Crystal, Space group, Case, Functional, Remark, Result
Ti2Se3Te, P-6m2, -, rSCAN, -, "near-Fermi-level density of states (DOS, window half-width ≈ 0.4 eV) 0.558 states/eV per atom"
rhombohedral AgBi4Cu2, No. 166, -, r²SCAN, -, compression modulus 66 GPa
orthorhombic AsBMnO, No. 26, at 12 GPa, rMS-RPBEl, -, net magnetization 0.0 μB per atom
triclinic C4H5N3O5, No. 2, (001) in-plane biaxial strain of -1.5%, HSE06+D3, -, theoretical minimum direct energy gap 3.772 eV
NaBaVF6, P312, +0.5% biaxial strain in the (0001) plane, rSCAN, -, maximum site-projected spin moment 1.821 Bohr magnetons
cubic Co2PbSn3, No. 224, -, PBEsol, -, compression modulus 100 GPa
tetragonal Mn2PdTi3, No. 123, -, BEEF-vdW, "doubtful: the average over energy may be far from the value at the Fermi level itself, and can even change the other way", "near-Fermi-level density of states (DOS, window half-width ≈ 0.2 eV) 0.431 states/eV per atom"
rock-salt MgTe, -, "+1% [001] uniaxial strain, lateral dimensions fixed", HSE06+BSE, -, 589 nm reflectivity 30.14 %; index of refraction n for 589 nm light 3.435